First-principles data

hexagonal La3SbSi3 in P-6m2, neutral carbon interstitial, relative to the pure elements, supercell of 28 atoms / PBE (remark: doubtful: it includes the strain energy of another functional's geometry) / formation energy E_f 1.55 eV
pyrite-type Bi2Pt, (001) surface, 6.7 Å thick / r2SCAN / work function Φ 4.28 eV
monoclinic ordered ThSe1.5S1.5 in Pm / mBJ / directional harmonic mean hole mass ⟨1/mh*⟩⁻¹ 1.419 m₀
monoclinic ordered Sn0.25Ge0.125Si0.625 in Cm, neutral missing tin atom (site 3 of 4), supercell of 48 atoms / PBEsol / calculated energy gap between occupied and unoccupied states 0.000 eV